According to DFT-r2SCAN, CaInGaO4 (space group Cmcm) has an electron density of states mass of 0.31 m_e, an effective density of conduction states at 300 K of 4.3e+18 per cm³, a distance to the next conduction band of 2.75 eV, a hole mass of 2.5 m_e, a hole density of states mass of 5.6 m_e and an effective density of valence states at 300 K of 3.3e+20 per cm³.
At the r2SCAN+rVV10 level, C₁₈H₂₆F₁₂HgN₂P₂S₂ (space group P1̄, triclinic) shows an electron density of states mass of 3.2 m_e, an effective density of conduction states at 300 K of 1.5e+20 per cm³, a distance to the next conduction band of 0.75 eV, a hole mass of 8.4 m_e, a hole density of states mass of 10 m_e and an effective density of valence states at 300 K of 8.3e+20 per cm³.
At the DFT-r2SCAN level, K2LiFeH6 (space group P-3m1) shows an electron density of states mass of 7.1 m_e, an effective density of conduction states at 300 K of 4.8e+20 per cm³, a distance to the next conduction band of its spin of 0.70 eV, a hole density of states mass of 24 m_e, an effective density of valence states at 300 K of 3e+21 per cm³ and a distance to the next valence band of its spin of 0.13 eV.
At the r2SCAN+U level, KMnP4O12 (space group C2/m) shows an electron density of states mass of 17 m_e, an effective density of conduction states at 300 K of 1.7e+21 per cm³, a distance to the next conduction band of its spin of 0.00 eV, a hole density of states mass of 19 m_e, an effective density of valence states at 300 K of 2e+21 per cm³ and a distance to the next valence band of its spin of 0.00 eV.
According to DFT-r2SCAN, SrCa(OH)2Cl2 (space group P3m1) has an electron density of states mass of 0.42 m_e, an effective density of conduction states at 300 K of 6.9e+18 per cm³, a distance to the next conduction band of 0.82 eV, a hole mass of 6.3 m_e, a hole density of states mass of 9.9 m_e and an effective density of valence states at 300 K of 7.9e+20 per cm³.
At the r2SCAN+U level, PbCrReO6 (space group P312) shows an electron density of states mass of 6.6 m_e, an effective density of conduction states at 300 K of 4.3e+20 per cm³, a distance to the next conduction band of its spin of 0.00 eV, a hole mass of 0.67 m_e, a hole density of states mass of 0.64 m_e and an effective density of valence states at 300 K of 1.3e+19 per cm³.
At the DFT-r2SCAN level, Cu1 O3 Ta1 (space group C2/m, monoclinic) shows an electron density of states mass of 7.6 m_e, an effective density of conduction states at 300 K of 5.3e+20 per cm³, a distance to the next conduction band of 0.28 eV, a hole mass of 21 m_e, a hole density of states mass of 17 m_e and an effective density of valence states at 300 K of 1.8e+21 per cm³.
At the DFT-r2SCAN level, Au3 C2 O8 (space group P2₁/c, monoclinic) shows an electron density of states mass of 5.9 m_e, an effective density of conduction states at 300 K of 3.6e+20 per cm³, a distance to the next conduction band of its spin of 0.00 eV, a hole mass of 4.6 m_e, a hole density of states mass of 6.1 m_e and an effective density of valence states at 300 K of 3.7e+20 per cm³.
At the DFT-r2SCAN level, B1 Rb1 S3 (space group P2₁/c, monoclinic) shows an electron density of states mass of 3.6 m_e, an effective density of conduction states at 300 K of 1.7e+20 per cm³, a distance to the next conduction band of 0.00 eV, a hole mass of 2.0 m_e, a hole density of states mass of 2.8 m_e and an effective density of valence states at 300 K of 1.2e+20 per cm³.
According to DFT-r2SCAN, F5 Na1 Pa1 (space group C2/c, monoclinic) has an electron density of states mass of 50 m_e, an effective density of conduction states at 300 K of 8.8e+21 per cm³, a distance to the next conduction band of its spin of 0.01 eV, a hole density of states mass of 42 m_e and an effective density of valence states at 300 K of 6.9e+21 per cm³.
At the DFT-r2SCAN level, SrB4O6F2 (space group P-1) shows an electron density of states mass of 0.65 m_e, an effective density of conduction states at 300 K of 1.3e+19 per cm³, a distance to the next conduction band of 1.46 eV, a hole mass of 18 m_e, a hole density of states mass of 19 m_e and an effective density of valence states at 300 K of 2.1e+21 per cm³.
At the DFT-r2SCAN level, K2 La1 O15 Ta5 (space group P4/mbm, tetragonal) shows an electron density of states mass of 2.6 m_e, an effective density of conduction states at 300 K of 1.1e+20 per cm³, a distance to the next conduction band of 0.00 eV, a hole mass of 3.5 m_e, a hole density of states mass of 6.0 m_e and an effective density of valence states at 300 K of 3.7e+20 per cm³.